First-principles data

[r²SCAN+rVV10] polar orthorhombic (Pca21) ZrO2 with Sn on 6.25% of the cation sites, (001) film at -2% biaxial strain, one quasi-random Zr30Sn2O64 cell, uniform polarization reversal with oxygen crossing the cation planes, through Pbcm: mean travel of the anions relative to the cations = 0.685 Å, effective charge of an anion over its travel = -1.97 e
[r²SCAN+rVV10] Sr-doped polar orthorhombic Hf₀.₅Zr₀.₅O₂ (Pca2₁) with Sr on 3.12% of cation sites and charge-compensating vacancies on 1.56% of O sites, (111) film at -1% biaxial strain, one quasi-random Zr16Hf15SrO63 cell, uniform polarization reversal with oxygen crossing the cation planes, through Pbcm: mean travel of the anions relative to the cations = 0.670 Å, effective charge of an anion over its travel = -2.02 e
[r²SCAN+rVV10] polar orthorhombic (Pca21) Hf0.5Zr0.5O2 with Mg on 3.12% of the cation sites, compensating vacancies on 1.56% of the O sites and uncompensated vacancies on 1.56% of the O sites, stress-free, one quasi-random Zr16Hf15MgO62 cell, uniform polarization reversal with oxygen crossing the cation planes, through Pbcm: mean travel of the anions relative to the cations = 0.714 Å, effective charge of an anion over its travel = -2.00 e
[r²SCAN+rVV10] polar orthorhombic (Pca21) Hf0.5Zr0.5O2 with uncompensated vacancies on 3.12% of the O sites, (001) film at -2% biaxial strain, one quasi-random Hf16Zr16O62 cell, uniform polarization reversal through the tetragonal structure: mean travel of the anions relative to the cations = 0.633 Å, effective charge of an anion over its travel = -2.04 e
[r²SCAN+rVV10] polar orthorhombic (Pca21) HfO2 with Sc on 6.25% of the cation sites and compensating vacancies on 1.56% of the O sites, (111) film at -1% biaxial strain, one quasi-random Hf30Sc2O63 cell, uniform polarization reversal with oxygen crossing the cation planes, through Pbcm: mean travel of the anions relative to the cations = 0.685 Å, effective charge of an anion over its travel = -2.03 e
[r²SCAN+rVV10] polar orthorhombic (Pca21) ZrO2 with Er on 6.25% of the cation sites and compensating vacancies on 1.56% of the O sites, (111) film at +2% biaxial strain, one quasi-random Zr30Er2O63 cell, uniform polarization reversal with the polar and spacer layers swapping roles: mean travel of the anions relative to the cations = 0.463 Å, effective charge of an anion over its travel = -1.96 e
[r²SCAN+rVV10] Mg- and Ta-codoped o-HfO₂ (Pca2₁), Mg at 6.25% and Ta at 12.5% of the cation sublattice, stress-free, one quasi-random Hf26Ta4Mg2O64 cell, uniform polarization reversal with oxygen crossing the cation planes, through Pbcm: mean travel of the anions relative to the cations = 0.704 Å, effective charge of an anion over its travel = -2.03 e
[r²SCAN+rVV10] Gd-doped polar orthorhombic HfO₂ (Pca2₁) with Gd on 12.5% of cation sites and charge-compensating vacancies on 3.12% of O sites, (111) film at +2% biaxial strain, one quasi-random Hf28Gd4O62 cell, uniform polarization reversal with oxygen crossing the cation planes, through Pbcm: mean travel of the anions relative to the cations = 0.802 Å, effective charge of an anion over its travel = -2.02 e
[r²SCAN+rVV10] Zn/Ge co-substituted wurtzite AlN with cation-site fractions of 8.33% Zn and 8.33% Ge, stress-free, one quasi-random Al40Zn4Ge4N48 cell, uniform polarization reversal through the layered hexagonal structure: mean travel of the anions relative to the cations = 1.198 Å, effective charge of an anion over its travel = -2.98 e
[r²SCAN+rVV10] polar orthorhombic (Pca21) HfO2 with Sr on 3.12% of the cation sites and Nb on 6.25% of the cation sites, stress-free, one quasi-random Hf29Nb2SrO64 cell, uniform polarization reversal through the tetragonal structure: mean travel of the anions relative to the cations = 0.575 Å, effective charge of an anion over its travel = -1.96 e
[r²SCAN+rVV10] Li/Hf co-substituted wurtzite AlN with cation-site fractions of 8.33% Li and 16.7% Hf, stress-free, one quasi-random Al36Hf8Li4N48 cell, uniform polarization reversal through the layered hexagonal structure: mean travel of the anions relative to the cations = 1.103 Å, effective charge of an anion over its travel = -3.01 e
[r²SCAN+rVV10] Sc-doped polar orthorhombic HfO₂ (Pca2₁) with Sc on 12.5% of cation sites and charge-compensating vacancies on 3.12% of O sites, (111) film at -2% biaxial strain, one quasi-random Hf28Sc4O62 cell, uniform polarization reversal with the polar and spacer layers swapping roles: mean travel of the anions relative to the cations = 0.545 Å, effective charge of an anion over its travel = -1.95 e
[r²SCAN+rVV10] Be-doped polar orthorhombic HfO₂ (Pca2₁) with Be on 3.12% of cation sites and charge-compensating vacancies on 1.56% of O sites, (111) film at +2% biaxial strain, one quasi-random Hf31BeO63 cell, uniform polarization reversal with oxygen crossing the cation planes, through Pbcm: mean travel of the anions relative to the cations = 0.796 Å, effective charge of an anion over its travel = -2.04 e
[r²SCAN+rVV10] Ti-doped polar orthorhombic Hf₀.₅Zr₀.₅O₂ (Pca2₁) with Ti on 12.5% of cation sites, (001) film at -2% biaxial strain, one quasi-random Hf14Zr14Ti4O64 cell, uniform polarization reversal with the polar and spacer layers swapping roles: mean travel of the anions relative to the cations = 0.613 Å, effective charge of an anion over its travel = -2.04 e
[r²SCAN+rVV10] La- and V-codoped o-HfO₂ (Pca2₁), La at 3.12% and V at 3.12% of the cation sublattice, stress-free, one quasi-random Hf30LaVO64 cell, uniform polarization reversal with the polar and spacer layers swapping roles: mean travel of the anions relative to the cations = 0.532 Å, effective charge of an anion over its travel = -1.93 e
[r²SCAN+rVV10] polar orthorhombic HfO₂ whose cation sites are 12.5% Al and 6.25% Si, with 3.12% of the O sites vacant to compensate, stress-free, one quasi-random Hf26Al4Si2O62 cell, uniform polarization reversal with the polar and spacer layers swapping roles (remark: includes an atom's hop to another site): mean travel of the anions relative to the cations = 0.419 Å, effective charge of an anion over its travel = -1.98 e